Computed values

formula; symmetry; case; functional; calculated electronic band gap [eV]
Bi2Sb4Se3Te6; Cm; sheet, 1 layer; HSE06+D3(BJ); 1.08
MgPtAs; F-43m; (110) surface, 10.7 Å film; HSE; 0.00